At the detailed balance with unit sticking on r2SCAN+rVV10//rev-vdW-DF2 level, AlHI2 adsorbed on Al-terminated γ-TiAl(110) (remark: the same calculation in rev-vdW-DF2 missed its lab check on binding energies; the slab's lower magnetic state isn't used) shows a desorption rate constant at 200 °C, log10(k/s⁻¹) of -8.2, a desorption rate constant at 300 °C, log10(k/s⁻¹) of -3.7 and a desorption rate constant at 400 °C, log10(k/s⁻¹) of -0.6. At the detailed balance with unit sticking on rev-vdW-DF2 level, SiBr2 adsorbed on Si-terminated tetragonal WSi2(112) (remark: this method missed its lab check on binding energies) shows a desorption rate constant at 200 °C, log10(k/s⁻¹) of -6.1, a desorption rate constant at 300 °C, log10(k/s⁻¹) of -2.1 and a desorption rate constant at 400 °C, log10(k/s⁻¹) of 0.7.